With rMS-RPBEl, we obtain for tetragonal TaTiNb4Ge4 (space group P4/m) (remark: doubtful: it includes the strain energy of another functional's geometry) a heat of formation of -0.55 eV atom⁻¹. Calculations on monoclinic FeAl2Cd4 (space group C2/m) with MACE-MPA-0 (machine-learned potential) yield a heat of formation of 0.12 eV atom⁻¹. Calculations on monoclinic BaSn2O3 (space group C2/c) with HSE06 hybrid DFT yield a heat of formation of -1.81 eV atom⁻¹. With MACE-MPA-0 (machine-learned potential), we obtain for tetragonal Fe4Co3 (space group I4/mmm) a heat of formation of -0.05 eV atom⁻¹. With DFT (PBEsol), we obtain for orthorhombic Ag2PO4 (space group Fddd) a heat of formation of -1.21 eV atom⁻¹. Calculations on trigonal Sn2AgAu3In2Bi2 (space group P3m1) with PET-MAD-S 1.6 (machine-learned potential) yield a heat of formation of -0.01 eV atom⁻¹. Calculations on monoclinic Pd3AgZn (space group C2/m) with r2SCAN+SOC (remark: doubtful: it includes the strain energy of another functional's geometry) yield a heat of formation of -0.30 eV atom⁻¹. With rVV10, we obtain for Sc2SnO2 (space group I4/mmm) a heat of formation of -2.59 eV atom⁻¹.